DFT results

According to vdW-DF2, the (10$\bar{1}$0) surface plane of HfZr$_2$N$_3$ (space group P$\bar{3}$m1, No. 164) (d$_{slab}$ = 8.4 Å) has a work function φ of 3.63 eV.
According to DFT (LDA), the (100) surface plane of FeB-type hafnium monosilicide (d$_{slab}$ = 10.2 Å) has a work function φ of 2.69 eV.
According to DFT-PBEsol, the (311) surface of Rh (space group Fm-3m) (11.4 Å film) has a work function φ of 4.96 eV. Experiment gives Rh (fcc, Fm-3m) a work function of 4.8 eV (photoelectric).
According to DFT-PBEsol, a (110)-oriented film of PtNi$_2$ (~8 Å thick ({100} of the parent cubic lattice), outermost Pt replaced by Fe) has a work function φ of 4.76 eV.
According to DFT-r2SCAN, the (101) surface plane of ThCr2Si2-type BaRh$_2$As$_2$ (d$_{slab}$ = 11.5 Å) has a work function φ of 4.09 eV.
According to DFT-PBEsol, the (11$\bar{2}$0) surface plane of HfVN$_2$ (space group P$\bar{6}$m2, No. 187) (d$_{slab}$ = 5.9 Å) has a work function φ of 3.81 eV.
At the PBE+D3(BJ) level, an atomically thin sheet of NiTe (nickel(II) telluride) (space group R$\bar{3}$m, No. 166) (3-layer) shows a work function φ of 4.50 eV.
At the DFT-r2SCAN level, the (100) surface plane of NbW$_2$ (space group Fmmm, No. 69) (d$_{slab}$ = 8.0 Å) shows a work function φ of 4.10 eV.
At the PBE+D3(BJ) level, a sheet of WMoTe4 (space group Pmn21) (4 layers) (remark: doubtful) shows a work function φ of 4.42 eV.
At the PBE+D3(BJ) level, an atomically thin sheet of LuTaS$_2$Se$_2$ (space group Pm, No. 6) (2-layer) shows a work function φ of 5.69 eV.
At the DFT (LDA) level, a (10$\bar{1}$0)-oriented film of WMoGe$_2$ (~8 Å thick, outermost Ge replaced by Si) shows a work function φ of 4.75 eV.
At the DFT-PBE level, the (010) surface plane of Hf$_2$ZrMoC$_4$ (space group C2/m, No. 12) (d$_{slab}$ = 4.9 Å) shows a work function φ of 3.67 eV.
According to AM05, the (10-10) surface of TiZr2N3 (space group P-3m1) (11.0 Å film) has a work function φ of 3.54 eV.
According to r2SCAN+rVV10, the (110) surface plane of TaNbC$_2$ (space group P4/mmm, No. 123) (d$_{slab}$ = 8.9 Å) has a work function φ of 3.51 eV.
According to RPBE, the (11$\bar{2}$0) surface plane of SrPtAs (space group P6$_3$/mmc, No. 194) (d$_{slab}$ = 4.2 Å) has a work function φ of 3.24 eV.
According to DFT-PBEsol, the (110) surface plane of Fe$_3$C$_2$ (space group I4/mmm, No. 139) (d$_{slab}$ = 8.0 Å) has a work function φ of 4.99 eV.